Crystal	Symmetry	Case	measured	Method	Result
GeO3Zn2	#156	-	-	MACE-MPA-0 (machine-learned potential)	wavenumber of the lowest-lying optical phonon at the Brillouin zone centre (negative if imaginary) -31.94 1/cm
AlNb	#187	-	-	r²SCAN	wavenumber of the lowest-lying optical phonon at the Brillouin zone centre (negative if imaginary) 177.9 1/cm
LiO3W	#167	-	-	SevenNet-l3i5 (machine-learned potential)	wavenumber of the lowest-lying optical phonon at the Brillouin zone centre (negative if imaginary) -264.4 1/cm
HfWN2	P-6m2	-	-	PBE	wavenumber of the lowest-lying optical phonon at the Brillouin zone centre (negative if imaginary) 122.3 1/cm
CoFe7Ni5Pt	#99	-	-	EAM (force field)	wavenumber of the lowest-lying optical phonon at the Brillouin zone centre (negative if imaginary) 40.24 1/cm
AgAl2Ti	#123	external pressure of 6 GPa	-	PBE	wavenumber of the lowest-lying optical phonon at the Brillouin zone centre (negative if imaginary) 158.0 1/cm
O6Pb2SnTi	#38	-	-	PBEsol	wavenumber of the lowest-lying optical phonon at the Brillouin zone centre (negative if imaginary) -52.63 1/cm; average ε∞ 6.573; mean long-wavelength refractive index 2.564
Li3As	I4/mmm	on the lattice of Li3Sb	-	PBEsol	wavenumber of the lowest-lying optical phonon at the Brillouin zone centre (negative if imaginary) 107.3 1/cm
BaC2Cl2N2S2Sn	#6	-	-	SevenNet-l3i5 (machine-learned potential)	wavenumber of the lowest-lying optical phonon at the Brillouin zone centre (negative if imaginary) -99.05 1/cm
3C-CSi	-	uniaxial strain ε = +1% along [001]	-	Tersoff (force field)	wavenumber of the lowest-lying optical phonon at the Brillouin zone centre (negative if imaginary) 968.1 1/cm
NbS4Ta	#187	-	-	rev-vdW-DF2	wavenumber of the lowest-lying optical phonon at the Brillouin zone centre (negative if imaginary) 27.68 1/cm
Al2Cu	P-3m1	+2% biaxial strain in the (0001) plane, other dimensions held	-	PET-OMat-S (machine-learned potential)	wavenumber of the lowest-lying optical phonon at the Brillouin zone centre (negative if imaginary) 134.4 1/cm
La2O3	#191	-	La2O3 (P-3m1): electronic permittivity 4 (refractive index squared); La2O3 (phase not stated): refractive index 1.88 (at 525 nm, approximate, for 500-550 nm)	PBEsol	wavenumber of the lowest-lying optical phonon at the Brillouin zone centre (negative if imaginary) 73.91 1/cm; average ε∞ 3.725; mean long-wavelength refractive index 1.930
Mg3ZnO4	Cmmm	-3% biaxial strain in the (001) plane	-	MACE-MPA-0 (machine-learned potential)	wavenumber of the lowest-lying optical phonon at the Brillouin zone centre (negative if imaginary) 152.1 1/cm
ScCdInO4	R3m	at 10 GPa	-	PBEsol	wavenumber of the lowest-lying optical phonon at the Brillouin zone centre (negative if imaginary) 45.61 1/cm; average ε∞ 4.841; mean long-wavelength refractive index 2.200
LiNbO3	#221	-	-	revPBE	wavenumber of the lowest-lying optical phonon at the Brillouin zone centre (negative if imaginary) -253.2 1/cm
Mn2MoPt	#216	-	-	MACE-MPA-0 (machine-learned potential)	wavenumber of the lowest-lying optical phonon at the Brillouin zone centre (negative if imaginary) 111.0 1/cm
YCuZn	Imm2	-	-	PET-OMat-S (machine-learned potential)	wavenumber of the lowest-lying optical phonon at the Brillouin zone centre (negative if imaginary) 66.11 1/cm
CGe2Si	#187	external pressure of 0.5 GPa	-	GFN1-xTB (tight binding)	wavenumber of the lowest-lying optical phonon at the Brillouin zone centre (negative if imaginary) -198.4 1/cm
GeO8SiSn2	#65	-	-	SevenNet-l3i5+D3(BJ) (machine-learned potential)	wavenumber of the lowest-lying optical phonon at the Brillouin zone centre (negative if imaginary) 119.8 1/cm
AgCu6Pt	#187	-	-	MACE-MPA-0 (machine-learned potential)	wavenumber of the lowest-lying optical phonon at the Brillouin zone centre (negative if imaginary) 68.82 1/cm
Ba2O6TiZr	#99	uniaxial strain ε = +1% along [100]	-	LDA	wavenumber of the lowest-lying optical phonon at the Brillouin zone centre (negative if imaginary) 90.14 1/cm
4H-CGe	-	(0001) plane strained biaxially by +2%, remaining dimensions unchanged	-	PBEsol	wavenumber of the lowest-lying optical phonon at the Brillouin zone centre (negative if imaginary) 116.6 1/cm
NiPtSi2Sm	#107	-	-	MACE-MPA-0 (machine-learned potential)	wavenumber of the lowest-lying optical phonon at the Brillouin zone centre (negative if imaginary) 96.97 1/cm